DFT (r2SCAN) gives CaFe2O4-type Dy₂BaO₄ a distance to the next valence band of 0.00 eV.
r2SCAN+rVV10 gives GaBiSr₂Te₅ in No. 36 an electrons per atom (filled shells, Te 5s) of 1.8, a band centre from the valence band top (filled shells, Te 5s) of -10.39 eV, an electrons per atom (filled shells, Te 5p) of 4.7 and a band centre from the valence band top (filled shells, Te 5p) of -1.83 eV.
DFT (r2SCAN) predicts that Ta₂ZrSi in No. 63 has a nearest neighbours (Ta–Si) of 2.60 Å and a nearest neighbours (Zr–Si) of 2.79 Å.
r2SCAN with spin–orbit coupling predicts that RaN₂H₁₄B₂ in No. 30 has a valence spin splitting of 0.00 meV and a conduction spin splitting of 0.00 meV.
DFT (r2SCAN) gives Y5AlGe5 in Cmcm a volume of 22 Å³ per atom.
hybrid DFT (HSE06) predicts that HfKCsSe₃ in No. 15 has a computed band gap of 2.6 eV.
DFT (r2SCAN) gives Pd₄FeCr in No. 123 a resistivity times mean free path along worst axis of 36.4 ×10⁻¹⁶ Ω m².
DFT (r2SCAN) gives Pb₂InAuCa₄ in No. 166 a resistivity times mean free path along worst axis of 159 ×10⁻¹⁶ Ω m².
DFT (r2SCAN) predicts that MnTiGe in No. 189 has an interband ε2 (3 eV) of 14 and an interband ε2 (5 eV) of 9.3.
DFT (r2SCAN) gives Pt₆MnTi in No. 123 a quadrupole coupling size (Mn) of 5.70 MHz and a highest NQR line (Mn) of 1.71 MHz.
r2SCAN+rVV10 shifted to the HSE06 gap predicts that AgFrPS₃ in No. 12 has a refractive index at long wavelengths of 2.13, an electronic permittivity of 4.52, a refractive index at 589 nm of 2.21, a birefringence at long wavelengths of 0.069, a birefringence at 589 nm of 0.081 and a Abbe number of 18.
DFT (r2SCAN) gives BiTaTi₂ in No. 123 a unscreened plasma energy of free electrons of 3.88 eV, a least unscreened plasma energy over polarisations of 3.54 eV, a lowest plasmon of 17.74 eV, a sunlight absorbed by an opaque piece of 44 %, a daylight through a 10 nm film of 19 % and a width of hyperbolic range of 0.00 eV.